First-principles data

At the HSE06 level, Zn4S2SeTe (I-4, tetragonal) shows a theoretical band gap of 2.56 eV.

At the PBEsol+SOC level, CaCuMnGe2 (I-4m2, tetragonal) shows a magnetic moment of 0.68 μB per atom.

According to PBEsol, MgCdSe2 (P-4m2, tetragonal) (biaxially strained by +1.5% in the (100) plane) (remark: without LO-TO splitting) has a highest phonon wavenumber at q = 0 (without LO–TO splitting) of 306 cm^-1.

According to PBEsol, IrIn2 (I4/mcm, tetragonal) has a heat of formation of -0.15 eV/atom.